Crystal  Symmetry  System  Method  Remark  Result
Sr3WO4F4  P-43m  gap: HSE06  the Bethe-Salpeter equation (on r2SCAN's bands)  -  E_b^BSE (lowest singlet exciton) 3.088 eV; energy of the first bright exciton relative to the lowest singlet exciton 261 meV; energy of the first non-dark singlet exciton relative to the lowest singlet 261 meV; total oscillator strength of the lowest bright exciton 0.38 per nm³; polarization-maximized oscillator strength of the lowest bright excitonic transition 0.4 per nm³; singlet–triplet energy gap ΔE_ST 458.9 meV
KNaAu2H6  P4/m  -  HSE06  -  calculated band gap 2.93 eV
BaGa2Al2  I4/mmm  -  r2SCAN, for the best-conducting or the mean polarisation  above a zero of ε1 at 1.16 eV that is too damped to count  energy of the first plasmon for the polarisation of highest conductivity or averaged over polarisations 12.32 eV
La2ThBe3Si3  P6_3/mcm  -  PBEsol  -  atomic volume 19.3 Å³ per atom
Hg5Sn2F12  P-1  start: r²SCAN  G0W0@r2SCAN  -  min. E_g^dir (G0W0, r2SCAN start) 3.78 eV; r2SCAN-based G0W0 direct–fundamental gap difference 0.26 eV
NiAs-type lanthanum monoiodide  -  -  linear response in r2SCAN  -  λ 0.23
KNb5O13  Pbcm  -  r2SCAN  -  conduction-band density of states effective mass 4.39 m₀; electron effective mass in the lightest direction 1.31 m₀; electron effective mass in the heaviest direction 9.20 m₀; CB to CB+1 separation ΔE at the CBM k-point 0.03 eV; m*_DOS,h 4.24 m₀; minimum eigenvalue of the hole effective-mass tensor 1.42 m₀
scandium oxybromide  P4/nmm  -  r2SCAN  -  electronic dielectric constant 4.26; lowest optical phonon frequency at Γ 43 cm^-1; maximum zone-center phonon frequency with LO-TO splitting 650 cm^-1; mean wavenumber of the polar vibrational modes 53 cm^-1
InGeTe3  P-31m  -  r2SCAN+rVV10  -  E_f -0.27 eV per atom
L12 NbZn3  -  -  linear response in PBEsol  -  λ 0.17
AsSCl  P21/c  -  HSE06  -  calculated lowest direct bandgap 2.76 eV
SrSmNiO4  I4mm  -  r2SCAN  4f moments left out; the magnetic order is undecided  net magnetic moment μ 0.14 μB per atom